First-principles data

trigonal HgCr2O7 (space group P3_2) / r2SCAN+rVV10 / formation energy per atom: -1.48 eV/atom
monoclinic VNiGe (space group P2_1/m) / r2SCAN / formation energy per atom: -0.38 eV/atom
tetragonal Sc4HfAl5 (space group P4/mmm) / r2SCAN / formation energy per atom: -0.46 eV/atom
rhombohedral YAu3F12 (space group R-3c) / r2SCAN / formation energy per atom: -2.00 eV/atom
orthorhombic SrNiF5 (space group P2_12_12_1) / r2SCAN+U / formation energy per atom: -2.93 eV/atom
Cu2Mg3Si4O14 (space group C2/c) / r2SCAN / formation energy per atom: -2.43 eV/atom
trigonal RbK2CmV2O8 (space group P-3m1) / r2SCAN / formation energy per atom: -2.73 eV/atom
C18H18Eu2N2O22 (space group P-1) / r2SCAN+rVV10 / formation energy per atom: -1.00 eV/atom
orthorhombic Ba2CaAl (space group Imm2) / r2SCAN / formation energy per atom: -0.07 eV/atom
tetragonal VPd4Zn (space group P4/mmm) / r2SCAN / formation energy per atom: -0.36 eV/atom
Sr3GaAs3 (space group Pnma) / r2SCAN+rVV10 / formation energy per atom: -1.23 eV/atom
orthorhombic Li3GaSiO5 (space group Pna2_1) / r2SCAN / formation energy per atom: -2.54 eV/atom